| compound | space group | system | theory | remark | result |
|---|---|---|---|---|---|
| aqueous conversion of [PbCl(OH)(H2O)2] (seesaw, singlet) to [PbCl(OH)] (bent, singlet) | - | reaction balanced with liquid water | LC-ωPBE-D3(BJ)/SMD//B3LYP-D4 with no outer waters | not checked against measurements | ΔG° at 25 °C -5.2 kJ mol⁻¹ |
| gaseous SCl3 | - | name: sulfur trichloride | ωB97M-V without VV10//ωB97X-D3(BJ) | - | net dipole moment 0.93 D |
| gas-phase reaction SnH2(NMe2)2 → SnH2(NMe2) + NMe2 | - | - | ωB97M(2)//PBE0-D3(BJ) | not checked against measurements | DH_298 (bond dissociation enthalpy) 252.3 kJ mol⁻¹ |
| the reaction Ru(Me-amd)(CO)* → Ru(Me-amd)* + CO* on Ru(10-11) | - | Me-amd: N,N'-dimethylacetamidinate | RPBE//rev-vdW-DF2 | close to its periodic image, so may depend on the cell's size | activation barrier relative to the adsorbed reactant 0.34 eV |
| Cu_3 cluster on 1L-MoSe2 | - | adsorbed without reacting with the surface | GGA-PBEsol | the same calculation in r2SCAN+rVV10 missed its lab check | energy of the heaped or upright form less the flat-lying form -0.39 eV |
| the reaction Rh(CH3CH(CH2)CH3)(PF3)2* → Rh(PF3)2* + CH3CH(CH2)CH3* on Al/Rh-terminated RhAl(110) | - | - | harmonic transition-state theory on RPBE//rev-vdW-DF2 | - | log10 of the forward rate constant in s⁻¹ at 200 °C 6.4; log10 of the forward rate constant in s⁻¹ at 300 °C 7.5; log10 of the forward rate constant in s⁻¹ at 400 °C 8.3; common logarithm of the rate constant of the back reaction in s⁻¹ per site, at 300 °C and unit coverages 1.0 |
| the coincidence interface of C54 TiSi2(001) with two sheets of graphene | - | matched at 1:4 surface cells, rotated by 0.1°, graphene strained by -2.8% and -3.4%, with a the shortest axis and c the longest | r²SCAN+rVV10 | the same calculation in r2SCAN missed its lab check; an idealized interface; the partner is strained, as a thick film wouldn't be; a lower structure may exist | W_adh 0.44 J/m2; work of separation W_sep without interfacial atom transfer 0.56 J/m2 |
| Pca2₁ Hf0.5Zr0.5O2:N (3.12% anion-site substitution, 1.56% of O sites vacant for charge compensation) | - | zero stress, one Hf16Zr16O61N2 SQS supercell, coherent switching, oxygen moving across the cation planes, Pbcm pathway | HSE06 on r²SCAN+rVV10 geometries | not checked against measurements | ΔE_sw (switching barrier) 192.0 meV per formula unit |
| HfZrO4 | Pc | C on O's site next to interstitial H, polar orthorhombic phase, Hf and Zr in alternate (001) planes, charge +3, at a 3-fold site of O, C1 symmetry, local vibrational mode: the 3rd highest of 5, a bend or wag of H across its bond to C | r²SCAN | the structure may be metastable in r2SCAN | ω_harm 1202 cm-1; harmonic LVM frequency ω after D-for-H substitution at the defect 972 cm-1; harmonic wavenumber ν̃ with the defect's carbon-12 atom replaced by carbon-13 1193 cm-1 |
| amorphous In-Ga-Zn oxide (In:Ga:Zn = 3:1:1) | - | O atom (bonded to 3 In and 1 Ga; 3.46 Å from the defect) at an O vacancy holding two H (charge +2; as one H on metal and a hydroxyl; the missing O was bonded to 3 In; nearest metals In at 1.8 Å, In at 2.5 Å, In at 2.7 Å, Zn at 3.3 Å and In at 3.5 Å) | HSE06 on r²SCAN geometries | such values missed their lab check; a learned potential made the glass | oxygen-17 quadrupolar coupling C_Q -2.54 MHz |
| H_i defect in amorphous In-Ga oxide, cation ratio In:Ga = 1:5 | - | - | DD-PBE0 | a learned potential made the glass; the activation energy is too high, to judge by measurements | sample-to-sample σ of the long-range E_m referenced to the deepest site, q = +1 0.16 eV |
| gas-phase dissociative ionization e⁻ + GaMe(NMe2) → GaMe + NMe2⁺ + 2 e⁻ | - | - | ωB97M-V//ωB97X-D3(BJ) | not checked against measurements; a ground state's spin is unsure; the ion is taken intact, though it has a lower isomer | thermochemical threshold at 0 K 10.28 eV |